Simulation summary

r²SCAN gives Ca2V2O7(O2) (space group C2/c) an electron density-of-states effective mass of 22 m₀, an effective density of states at the conduction band edge at room temperature of 2.5e+21 per cm³, an energy separation to the next conduction band of the same spin of 0.15 eV, a mh of 5.6 m₀, a hole density-of-states effective mass of 9.4 m₀ and an effective DOS Nv (T = 300 K) of 7.3e+20 per cm³.